According to r²SCAN, KAsClF3 in Pbca, No. 61 has a total magnetic moment per atom of 0.00 μB per atom.

At the HSE06 level, Al2SnO4 in Ama2, No. 40 shows a total magnetic moment per atom of 0.00 μB per atom.

According to r²SCAN, InAs2Se6 in C2/c, No. 15 has a total magnetic moment per atom of 0.00 μB per atom.

At the r2SCAN+U level, Pb2MnWO6 in Fm-3m shows a total magnetic moment per atom of 0.00 μB per atom.